Calculated properties

With GGA-PBE, we obtain for EuZn2PAs (space group P3m1, No. 156) (+1.2% shear deformation between [11-20] and [1-100]) a largest atomic spin magnetic moment of 6.564 μ_B, an E(ε) − E(0) of 0.413 meV/atom and a shear stress component of 0.511 GPa.